| formula | space group | case | method | remark | substitutional energy [eV] |
|---|---|---|---|---|---|
| gallium telluride (Ga7Te10) | R32 | point defect Li_Te (site 3 of 5), 1/20 substitution | PET-OMat-S (machine-learned potential) | - | -0.27 |
| Ti-Pd compound Ti3Pd5 | P4/mmm | point defect Cd_Pd (next to 2 Pd and 8 Ti), 1/20 substitution | r²SCAN | - | 1.09 |
| hafnium tantalum niobium carbide (Hf3Ta2NbC6) | P-1 | point defect B_C (next to 3 Hf, 2 Nb and 1 Ta), 1/12 substitution | PET-OMat-S (machine-learned potential) | - | 0.44 |
| lanthanum palladium indium silicide (La2Pd4InSi3) | P-4m2 | point defect Au_Pd (site 3 of 3), 1/16 substitution | PET-OMat-S (machine-learned potential) | - | 0.37 |
| Pt4Cu2Al9 | P3m1 | Ga substituting for Al (site 6 of 9), 1 in 27 | GGA-PBEsol | - | 0.40 |
| calcium iridium oxide (Ca5Ir3O12) | P-62m | point defect Hf_Ir, 1/6 substitution | PET-OMAD-S (machine-learned potential) | - | -7.33 |
| As4HgMgSi2 | I-4 | point defect Sn_As, 1/20 substitution | GGA-PBEsol | - | 1.41 |
| MoAl12 | Im-3 | Be substituting for Al, 1 in 48 | HSE | doubtful | 0.87 |
| D019 Co3Mo | - | point defect Ta_Co, 1/18 substitution | r²SCAN | doubtful | 0.71 |
| SrGaP | Pnma | As substituting for P, 1 in 8 | MACE-MPA-0 (machine-learned potential) | - | 0.08 |
| lead cadmium sulfide (Pb3Cd2S5) | C2/m | point defect Sb_Pb (site 1 of 2), 1/9 substitution | HSE | doubtful: it includes the strain energy of another functional's geometry | 1.90 |
| Nb-Al compound Nb2Al3 | Fdd2 | point defect Zn_Al (10-fold site), 1/18 substitution | LDA | doubtful: it includes the strain energy of another functional's geometry | 0.12 |
| Y-Cu-Al compound YCuAl2 | C2/m | point defect La_Y (20-fold site), 1/9 substitution | rev-vdW-DF2 | doubtful: it includes the strain energy of another functional's geometry | -0.06 |
| Al7As5N2 | Cm | point defect Si_Al (site 4 of 4), 1/14 substitution | HSE | doubtful: it includes the strain energy of another functional's geometry | 1.24 |
| Au-Ag-In compound AuAg3In2 | P3m1 | point defect Mg_Ag (site 4 of 6), 1/24 substitution | HSE | - | -0.40 |
| Pd2Sn | Pnma | W substituting for Sn, 1 in 8 | r²SCAN+SOC | doubtful: it includes the strain energy of another functional's geometry | 2.98 |
| Mg-La-In compound MgLa3In12 | P4/mmm | point defect Hf_La (site 1 of 2), 1/6 substitution | SG4 | doubtful: it includes the strain energy of another functional's geometry | 1.82 |
| hafnium telluride (Hf3Te2) | I4/mmm | point defect Sn_Hf (10-fold site), 1/15 substitution | optB88-vdW | doubtful: it includes the strain energy of another functional's geometry | 1.21 |
| As4In7P2Sb | Cm | point defect Si_In (site 7 of 7), 1/21 substitution | r²SCAN+SOC | doubtful: it includes the strain energy of another functional's geometry | 1.49 |
| M'-type lutetium tantalate | - | point defect Nb_Lu, 1/4 substitution | HSE | doubtful: it includes the strain energy of another functional's geometry | 4.43 |
| Sr-Ca-Au compound Sr2Ca2Au | C2/m | point defect Ba_Sr, 1/12 substitution | PET-MAD-S 1.6 (machine-learned potential) | doubtful: the cells may differ in a second way, such as a distortion that only some of them made, so their differences needn't come from the stated change | 0.01 |
| CsAuZnTe2 | C2/m | Ga substituting for Zn, 1 in 6 | HSE | doubtful: it includes the strain energy of another functional's geometry | 1.11 |
| strontium calcium iridium oxide (Sr3CaIrO6) | R-3c | point defect N_O, 1/24 substitution | GGA-PBEsol | doubtful | 3.66 |
| barium copper selenide (BaCu4Se3) | Cmcm | point defect As_Se (6-fold site), 1/12 substitution | r²SCAN+SOC | doubtful: it includes the strain energy of another functional's geometry | 0.68 |
| B2 cobalt aluminide | - | point defect As_Co, 1/16 substitution | GGA-PBEsol | - | 2.93 |
| barium titanium lead oxide (Ba3Ti2PbO9) | P-3m1 | point defect F_O (next to 2 Ti), 1/18 substitution | r²SCAN | doubtful: it includes the strain energy of another functional's geometry | -1.06 |
| PbZnSeTe | - | Tl substituting for Pb in a sheet, 1 in 9 | r²SCAN+rVV10 | doubtful: it includes the strain energy of another functional's geometry | 0.76 |
| ditungsten boride (W2B) | I4/mcm | point defect N_B, 1/8 substitution | TM | doubtful: it includes the strain energy of another functional's geometry | 2.96 |
| Pt-In compound Pt7In | Fm-3m | point defect Sn_In, 1/4 substitution | optPBE-vdW | doubtful | 0.08 |
| barium bismuth oxide (Ba5Bi2O2) | P4/mmm | point defect As_Bi (12-fold site), 1/8 substitution | GGA-PBEsol | - | 0.25 |
| chalcopyrite cadmium silicon arsenide | I-42d | point defect Ga_Cd, 1/10 substitution | PET-OMat-S (machine-learned potential) | - | 0.21 |
| CaAuIn2 | Cmcm | Na substituting for Ca, 1 in 8 | HSE | doubtful | 1.07 |